Calculated properties

C₈H₁₈N₁₂ (space group P-1); r2SCAN+rVV10 shifted to the HSE06 gap; direct optical absorption onset E_onset at 1 μm⁻¹ 4.99 eV; computed absorption onset energy minus bandgap 0.01 eV; direct optical absorption onset E_onset at 10 μm⁻¹ 5.53 eV; α_direct at λ = 589 nm 0.00 per μm; photovoltaic efficiency limit of a 0.5 μm film from direct optical transitions 0.0 %
RhIr(BO3)2 (space group R-3); r2SCAN shifted to the HSE06 gap; direct optical absorption onset E_onset at 1 μm⁻¹ 3.04 eV; computed absorption onset energy minus bandgap 0.03 eV; direct optical absorption onset E_onset at 10 μm⁻¹ 3.12 eV; α_direct at λ = 589 nm 0.00 per μm; photovoltaic efficiency limit of a 0.5 μm film from direct optical transitions 4.1 %
caesium tetrafluoroborate (CsBF₄) (space group Pnma); r2SCAN shifted to the HSE06 gap; direct optical absorption onset E_onset at 1 μm⁻¹ 10.76 eV; computed absorption onset energy minus bandgap 0.72 eV; direct optical absorption onset E_onset at 10 μm⁻¹ 11.26 eV; α_direct at λ = 589 nm 0.00 per μm; photovoltaic efficiency limit of a 0.5 μm film from direct optical transitions 0.0 %
NiAu2(CN)8·8H2O (space group P-1); r2SCAN+rVV10 shifted to the HSE06 gap; direct optical absorption onset E_onset at 1 μm⁻¹ 5.28 eV; computed absorption onset energy minus bandgap 0.38 eV; direct optical absorption onset E_onset at 10 μm⁻¹ 7.38 eV; α_direct at λ = 589 nm 0.00 per μm; photovoltaic efficiency limit of a 0.5 μm film from direct optical transitions 0.0 %